First-principles data

With r2SCAN+rVV10, we obtain for La3SeS2 (space group P-3m1) an absorption of a small sphere in water (400 to 700 nm) of 43 μm²/μm³ and an absorption of a small sphere in water (700 to 1350 nm) of 12 μm²/μm³.
Calculations on orthorhombic strontium nickel germanide Sr2NiGe3 (space group #69) with DFT (r2SCAN) yield an absorption of a small sphere in water (400 to 700 nm) of 15 μm²/μm³ and an absorption of a small sphere in water (700 to 1350 nm) of 6.9 μm²/μm³.
With DFT (r2SCAN), we obtain for tetragonal PdLaGeP (space group #129) an absorption of a small sphere in water (400 to 700 nm) of 11 μm²/μm³ and an absorption of a small sphere in water (700 to 1350 nm) of 11 μm²/μm³.
Calculations on Ac3V2N6 (space group I4/mmm) with DFT (r2SCAN) yield an absorption of a small sphere in water (400 to 700 nm) of 11 μm²/μm³ and an absorption of a small sphere in water (700 to 1350 nm) of 3.3 μm²/μm³.
With DFT (r2SCAN), we obtain for tetragonal intermetallic Sr2Ir3CuGa4 (space group #115) an absorption of a small sphere in water (400 to 700 nm) of 19 μm²/μm³ and an absorption of a small sphere in water (700 to 1350 nm) of 5.2 μm²/μm³.
Calculations on orthorhombic ordered Hf0.75Ti0.25C (space group #65) with DFT (r2SCAN) yield an absorption of a small sphere in water (400 to 700 nm) of 15 μm²/μm³ and an absorption of a small sphere in water (700 to 1350 nm) of 6.7 μm²/μm³.
Calculations on orthorhombic intermetallic Ca2La3Ru (space group #71) with DFT (r2SCAN) yield an absorption of a small sphere in water (400 to 700 nm) of 25 μm²/μm³ and an absorption of a small sphere in water (700 to 1350 nm) of 6.5 μm²/μm³.
Calculations on monoclinic intermetallic AgGa4Al (space group #15) with DFT (r2SCAN) yield an absorption of a small sphere in water (400 to 700 nm) of 5.4 μm²/μm³ and an absorption of a small sphere in water (700 to 1350 nm) of 1.4 μm²/μm³.
Calculations on Ta4Ir5In (space group Pmmm) with DFT (r2SCAN) yield an absorption of a small sphere in water (400 to 700 nm) of 9.9 μm²/μm³ and an absorption of a small sphere in water (700 to 1350 nm) of 6.8 μm²/μm³.
With DFT (r2SCAN), we obtain for cubic Cu3AsO4 (space group #215) an absorption of a small sphere in water (400 to 700 nm) of 14 μm²/μm³ and an absorption of a small sphere in water (700 to 1350 nm) of 8.3 μm²/μm³.
With DFT (r2SCAN), we obtain for cubic intermetallic CeBe13 (space group #226) an absorption of a small sphere in water (400 to 700 nm) of 14 μm²/μm³ and an absorption of a small sphere in water (700 to 1350 nm) of 7.2 μm²/μm³.
With DFT (r2SCAN), we obtain for tetragonal intermetallic Zr3VFe4 (space group #123) an absorption of a small sphere in water (400 to 700 nm) of 13 μm²/μm³ and an absorption of a small sphere in water (700 to 1350 nm) of 5.6 μm²/μm³.
With DFT (r2SCAN), we obtain for MoIr2 (space group Cmcm) an absorption of a small sphere in water (400 to 700 nm) of 6.6 μm²/μm³ and an absorption of a small sphere in water (700 to 1350 nm) of 3.4 μm²/μm³.
With r2SCAN+rVV10, we obtain for Ba3YSe4 (space group Cmmm) an absorption of a small sphere in water (400 to 700 nm) of 1.1 μm²/μm³ and an absorption of a small sphere in water (700 to 1350 nm) of 21 μm²/μm³.
With r2SCAN+rVV10, we obtain for La4Te3 (space group I-43d) an absorption of a small sphere in water (400 to 700 nm) of 32 μm²/μm³ and an absorption of a small sphere in water (700 to 1350 nm) of 5.7 μm²/μm³.
With DFT (r2SCAN), we obtain for orthorhombic barium tantalum sulfide BaTaS3 (space group #62) an absorption of a small sphere in water (400 to 700 nm) of 5.4 μm²/μm³ and an absorption of a small sphere in water (700 to 1350 nm) of 22 μm²/μm³.